r2SCAN run on Ti7In [Fm-3m] (remark: doubtful: the average over energy may be far from the value at the Fermi level itself, and can even change the other way) finished: DOS within ~0.2 eV of EF = 1.348 states/eV per atom
rev-vdW-DF2 run on cinnabar (HgS) [P3221] finished: ΔEf = -0.2 eV atom⁻¹ [expt.: formation enthalpy = -13.9 kcal/mol (cinnabar, 298 K)]
r2SCAN run on B3P2Sb [P3m1] finished: atomic volume = 14 A^3/atom
HSE06+BSE run on Rb2FCl [R-3m] finished: lowest direct exciton binding energy = 1.081 eV, lowest bright exciton energy = 5.135 eV, refractive index at λ = 589 nm from the Bethe–Salpeter equation = 1.627